Simulation summary

1. tetragonal VLaO4: DFT-HSE06 calculated least direct gap 4.60 eV
2. FeB-type MnB (space group Pnma), (210)-oriented surface: DFT-r2SCAN work function 4.89 eV